Formula, Symmetry, Case, Method, Remark, Isotropic ²⁷Al hyperfine coupling a [MHz], Axial ²⁷Al hyperfine coupling b (A∥ = a + 2b) [MHz]
α-Al2O3, No. 167, "Al-site Si neighboring the Al vacancy (Si_Al–V_Al), charge 0, spin 1, about C1 symmetry, nucleus: Al with 6 O at 1.82 to 2.00 Å, 1.94 Å from the atom with the most spin", PBEsol on HSE06 geometries, the isotropic part lacks core polarization, -9.16, 0.40